DFT results

compound & theory & remark & shortest Ni–Ni interatomic distance [Å] & smallest distance between an nickel atom and any silicon atom [Å] & shortest Si–Si interatomic distance [Å] \\
\hline
boundary in a bicrystal of MnP-type NiSi twinned on (312) & DFT (r2SCAN) & a lower structure may exist & 2.41 & 2.20 & 2.51 \\